We ran PET-OMAD-S (machine-learned potential) on LaAg2 in I4/mmm and found that its E_f is -0.27 eV per atom.
We ran DFT-HSE06 on Ag5Li in Pmmm, #47 and found that its E_f is -0.08 eV per atom.
When MgPbZnSe3 in P3m1, #156 is calculated with DFT-HSE06, the E_f is -0.84 eV per atom.
When WOBr2I2 in C2/m, #12 is calculated with rVV10, the E_f is -1.10 eV per atom.
We ran OFR2 on TaNbWRu in P4mm, #99 and found that its E_f is -0.24 eV per atom.
When Mg2SiGe2 in Cm, #8 is calculated with DFT-HSE06, the E_f is 0.10 eV per atom.
We ran DFT-r2SCAN on Ag3Cd2BiO6 in C2/m, #12 and found that its E_f is -0.81 eV per atom.
We ran DFT-r2SCAN on ScAlN2 in C2/m and found that its E_f is -1.71 eV per atom.
We ran DFT-r2SCAN on Ga5Al3Sb4As4 in Amm2 and found that its E_f is -0.35 eV per atom.
We ran DFT-PBEsol on CaMg2As2 in P-3m1, #164 and found that its E_f is -0.94 eV per atom.
When YSeO3F in P21/m, #11 is calculated with r2SCAN+rVV10, the E_f is -2.61 eV per atom.
We ran DFT (LDA) on Cu2ZrAs2 in P-3m1, #164 and found that its E_f is -0.52 eV per atom.
We ran DFT-r2SCAN on VGaF6 in R-3, #148 and found that its E_f is -3.09 eV per atom.
When YGaAl2 in P4/mmm, #123 is calculated with DFT-PBEsol, the E_f is -0.49 eV per atom.
When Li2LaInTe4 in P2/m, #10 is calculated with AM05, the E_f is -0.92 eV per atom.
When K2PtS2 in Cmc21 is calculated with DFT (LDA), the E_f is -1.06 eV per atom.
When RbKSeS in P3m1, #156 is calculated with rMS-RPBEl, the E_f is -0.94 eV per atom.
When Al3CuNi2 in Imma, #74 is calculated with DFT-r2SCAN, the E_f is -0.41 eV per atom.
When GeSiC in Imm2, #44 is calculated with DFT-r2SCAN, the E_f is 0.39 eV per atom.
We ran PET-OMat-S (machine-learned potential) on Zr3S2Se2Te2 in C2/m, #12 (remark: doubtful: it includes the strain energy of another functional's geometry) and found that its E_f is -1.26 eV per atom.
When HfPdAgAl in F-43m, #216 is calculated with PET-OMat-S (machine-learned potential), the E_f is -0.48 eV per atom.
We ran DFT-HSE06 on Ga3Al2Bi2Sb3 in C2, #5 and found that its E_f is -0.17 eV per atom.
We ran DFT-PBEsol on ordered IrGa0.5Al0.5 in P4/mmm, #123 and found that its E_f is -0.67 eV per atom.
We ran DFT-r2SCAN on TaNi6Cd in P4/mmm, #123 and found that its E_f is -0.14 eV per atom.